formula, symmetry, system, functional, remark, result
nevskite (bismuth monoselenide), -, "uniaxially strained by +1.5% along [1-100], zero transverse strain", SevenNet-l3i5+D3(BJ) (machine-learned potential), -, E_strained − E_unstrained 1.285 meV per atom; axial stress under uniaxial loading (tensile positive) 0.923 GPa
Fe4Pd3Ni, I4/mmm, -0.8% biaxial strain in the (001) plane, SevenNet-l3i5 (machine-learned potential), -, E_strained − E_unstrained 1.206 meV per atom; mean in-plane normal stress in the tension-positive convention -1.879 GPa
cadmium zinc oxide CdZn7O8, P3m1, ε_biax = +1% in the (11-20) plane, r²SCAN, -, E_strained − E_unstrained 1.392 meV per atom; mean in-plane normal stress in the tension-positive convention 1.865 GPa
indium gallium selenide In5Ga3Se8, P3m1, "uniaxially strained by +2% along [11-20], zero transverse strain", r²SCAN+D3(BJ), -, E_strained − E_unstrained 2.497 meV per atom; axial stress under uniaxial loading (tensile positive) 1.486 GPa
Hf2S5Se3Zr2, Pm, under +4.5% shear between [100] and [010], PET-OMAD-S+D3(BJ) (machine-learned potential), -, E_strained − E_unstrained 6.735 meV per atom; shearing stress (τ) 2.272 GPa
zirconium titanium oxide Zr3TiO8, I-42m, ε_biax = -0.8% in the (001) plane, PET-MAD-S 1.6 (machine-learned potential), -, E_strained − E_unstrained 2.241 meV per atom; mean in-plane normal stress in the tension-positive convention -4.125 GPa
CaN6, Fddd, -3.6% biaxial strain in the (100) plane, GGA-PBEsol, -, E_strained − E_unstrained 9.474 meV per atom; mean in-plane normal stress in the tension-positive convention -3.155 GPa
SSeSn, P63mc, ε_biax = +3% in the (0001) plane, PET-OMat-S+D3(BJ) (machine-learned potential), -, E_strained − E_unstrained 16.25 meV per atom; mean in-plane normal stress in the tension-positive convention 3.242 GPa
Hg3S2Se, P63mc, +3% biaxial strain in the (0001) plane, LDA, -, E_strained − E_unstrained 11.91 meV per atom; mean in-plane normal stress in the tension-positive convention 2.475 GPa
Mn3N2 (manganese(II) nitride), I4/mmm, "ε_biax = +2% in the (001) plane, all other strains zero", PET-OMat-S (machine-learned potential), not the ground state, E_strained − E_unstrained 8.823 meV per atom; mean in-plane normal stress in the tension-positive convention 6.456 GPa
Cd5S3Te2, Imm2, "ε_biax = +1.5% in the (010) plane, all other strains zero", GGA-PBEsol, -, E_strained − E_unstrained 3.731 meV per atom; mean in-plane normal stress in the tension-positive convention 1.619 GPa
barium molybdenum tungsten oxide Ba6MoWO12, R-3, ε_biax = +1% in the (10-10) plane, r²SCAN, -, E_strained − E_unstrained 1.199 meV per atom; mean in-plane normal stress in the tension-positive convention 1.184 GPa
intermetallic MgTiFe4, F-43m, "uniaxially strained by +1% along [111], zero transverse strain", EAM (force field), -, E_strained − E_unstrained 1.142 meV per atom; axial stress under uniaxial loading (tensile positive) 2.568 GPa
Si5Ge6C, P3m1, +1.5% uniaxial strain along [0001], SOGGA, -, E_strained − E_unstrained 2.382 meV per atom; axial stress under uniaxial loading (tensile positive) 2.609 GPa
LaY3Ag2, P4/mmm, +3.6% uniaxial strain along [110], SevenNet-l3i5 (machine-learned potential), -, E_strained − E_unstrained 5.005 meV per atom; axial stress under uniaxial loading (tensile positive) 1.595 GPa
uranium rhenium oxide U3ReO12, Im-3m, "ε_biax = +2.25% in the (110) plane, all other strains zero", PET-OMat-S (machine-learned potential), -, E_strained − E_unstrained 16.42 meV per atom; mean in-plane normal stress in the tension-positive convention 6.366 GPa
potassium ruthenium oxide KRuO3, R-3, ε_biax = +3% in the (0001) plane, MACE-MPA-0 (machine-learned potential), -, E_strained − E_unstrained 18.34 meV per atom; mean in-plane normal stress in the tension-positive convention 6.302 GPa
intermetallic MgLa2Zn3, P4/mmm, under +4.5% shear between [110] and [001], SevenNet-0 (machine-learned potential), -, E_strained − E_unstrained 2.254 meV per atom; shearing stress (τ) 0.693 GPa
intermetallic Cr3Ni, Pm-3n, ε_biax = +1% in the (001) plane, MEAM (force field), -, E_strained − E_unstrained 3.648 meV per atom; mean in-plane normal stress in the tension-positive convention 4.707 GPa
As5Ga6P, C2, +1% [100] uniaxial strain, GFN1-xTB (tight binding), -, E_strained − E_unstrained 0.512 meV per atom; axial stress under uniaxial loading (tensile positive) 0.706 GPa
intermetallic SrCa2Cu9, R-3m, ε_biax = -1% in the (0001) plane, PET-OMat-S (machine-learned potential), -, E_strained − E_unstrained 1.048 meV per atom; mean in-plane normal stress in the tension-positive convention -1.009 GPa
V2WSi6, C222, -2% uniaxial strain along [001], MACE-MPA-0 (machine-learned potential), -, E_strained − E_unstrained 7.089 meV per atom; axial stress under uniaxial loading (tensile positive) -8.962 GPa
SnGe3Se2Te2, R3m, -1.5% uniaxial strain along [1-100], rev-vdW-DF2, -, E_strained − E_unstrained 1.224 meV per atom; axial stress under uniaxial loading (tensile positive) -0.963 GPa
intermetallic Ti3Co5Al4, Pmm2, ε_biax = +1.5% in the (010) plane, PET-OMat-S (machine-learned potential), -, E_strained − E_unstrained 4.337 meV per atom; mean in-plane normal stress in the tension-positive convention 3.397 GPa